r2SCAN+rVV10 predicts that the WB(001)/NiBr2(0001) interface has a d_min (film–substrate) of 2.90 Å and an interfacial dipole of -0.239 eV. r2SCAN+rVV10 gives R-3m PtCoO2(01-12) on Amm2 BaTiO3(010) a d_min (film–substrate) of 1.88 Å and an interfacial dipole of 1.27 eV. r2SCAN+rVV10 gives the MnPt(110)/GaAs(110) interface, lattice match 2 a d_min (film–substrate) of 2.54 Å and an interfacial dipole of 0.125 eV. r2SCAN+rVV10 predicts that Fm-3m TbAs(100) on P21/c HfO2(111) has a d_min (film–substrate) of 2.24 Å and an interfacial dipole of 0.0344 eV.